GeZr2C2Sn (I-4m2, #119)
functional: LDA
remark: doubtful: it includes the strain energy of another functional's geometry
E_form: 0.42 eV/atom

Ti2Cu3Ga (Cmmm, #65)
functional: r2SCAN
remark: doubtful
E_form: -0.13 eV/atom